Calculated properties

According to r2SCAN meta-GGA, a Zn atom (bonded to 4 O at 1.91 to 2.09 Å) in amorphous InGaZnO4 of low density (5.24 g/cm³) (defect-free, quenched sample 8) (remark: such values missed their lab check; a learned potential made the glass) has an electric quadrupole interaction constant C_Q(⁶⁷Zn) of 24.9 MHz and a quadrupolar asymmetry parameter η_Q of 0.82.